DFT results

When CuAl2Se3I (Cm) is calculated with PBEsol, the shear modulus (Hill average) is 21.78 GPa, the Young's modulus (Hill average) is 55.61 GPa, the Poisson's ratio (Hill average) is 0.277, the longitudinal speed of sound in a polycrystal is 3.906 km/s and the transverse speed of sound in a polycrystal is 2.169 km/s.
We ran r2SCAN+rVV10 on ordered Mg0.2Hg0.8Se0.4Te0.6 (I-4m2, No. 119) (remark: doubtful: the gap is so narrow that the bands may be crossed or inverted) and found that its calculated band gap is 0.03 eV.
When Hf3TiCN3 (P3m1, No. 156) is calculated with PBEsol (remark: without LO-TO splitting), the top optical phonon is 714 cm-1.
When Mg6HgS6Se (R3m, No. 160) is calculated with PBEsol, the hole mass (harmonic mean over directions) is 0.447 m_e, the shear modulus (Hill average) is 17.16 GPa, the Young's modulus (Hill average) is 46.73 GPa, the elastic constant C11 is 85.49 GPa and the elastic constant C12 is 45.19 GPa.
When ScNb2Zn (P4/mmm) is calculated with optB88-vdW (remark: doubtful), the mean Fermi velocity is 2.568 10⁵ m/s.
We ran r2SCAN on barium gold arsenide (Ba2AuAs) (R3m, No. 160) and found that its mean electron mass is 0.42 m_e.
We ran PBEsol on Mn3Mo intermetallic (Immm, No. 71) (-1.6% (001) biaxial strain) (remark: without LO-TO splitting) and found that its top optical phonon is 298 cm-1.
When Ag5In intermetallic (P-6m2, No. 187) is calculated with PBEsol (remark: without LO-TO splitting), the top optical phonon is 172 cm-1.